Simulation summary

Crystal, Symmetry, System, Functional, Result
(11-20)-oriented Ga2InAs2Sb surface, No. 156, 8.5 Å thick film, PBEsol, ionization potential 4.72 eV
cubic rhenium trioxide, No. 221, "substitutional vanadium impurity at the Re site, substitution level 1/8", r2SCAN, lattice constant a 3.735 Å; mean distance from the doped site to its 6 nearest neighbours 1.884 Å; change in volume per atom -0.868 %